DFT results

Compound; Case; Functional; Remark; Result
unsupported ultrathin film of rutile-phase TiO2 (P42/mnm) consisting of 6 cation planes parallel to (110); bare 2×1 supercell of 38 Å² with 2 In substituting for Ti and 1 O vacancy, dopants in cation layer 2 from the surface; LDA on r2SCAN+rVV10 geometries; not checked against measurements; "solution energy (taking up bixbyite In2O3 and giving off rutile TiO2) 1.126 eV per In; doping-induced shift of the dopant-side vacuum level relative to the far-side vacuum level -0.26 eV"
bare amorphous Al2O3; "etch step (*Cl)(*O)(*OH)2AlCl2 → the surface without it + AlCl3(g) (AlCl3 leaving; once the site has reacted with 3 HCl), at the Al that starts bonded to O at 1.87, O at 1.94, O at 1.99, Cl at 2.25, Cl at 2.35 and Cl at 2.43 Å, whose 1.94 Å bond breaks, whose 1.87 Å bond breaks, whose 1.99 Å bond breaks, 1.11 nm² cell"; rev-vdW-DF2//r2SCAN+rVV10; "not checked against measurements; one patch of a glass that a learned potential made"; "reaction energy ΔE with the products at infinite separation 2.44 eV; desorption energy E_des of the volatile product 2.25 eV"